First-principles data

transition-state theory on HSE06-D3(BJ)//r2SCAN+rVV10 with a ωB97M-V cluster correction run on Si(100)-(2×1) surface with every surface dimer terminated by one Br per atom, etch step (*Si)2(*SiBr)SiBr + Br2(g) → (*Si)2SiBr2 + *SiBr2 (Br2 breaking the Si-Si dimer bond), 1.18 nm² supercell (remark: r2SCAN+rVV10 missed its lab check on barriers; a lower path may exist) finished: log10 of the rate of crossing the barrier in s⁻¹ (from the gas at 1 Torr, per free site, 25 °C) = -15.1, log10 of the rate of crossing the barrier in s⁻¹ (from the gas at 1 Torr, per free site, 250 °C) = -7.8, log10 of the rate of crossing the barrier in s⁻¹ (from the gas at 1 Torr, per free site, 600 °C) = -3.8, log10 of the rate constant of crossing the barrier in s⁻¹ (from the adsorbed state, 25 °C) = -7.9, log10 of the rate constant of crossing the barrier in s⁻¹ (from the adsorbed state, 250 °C) = 0.6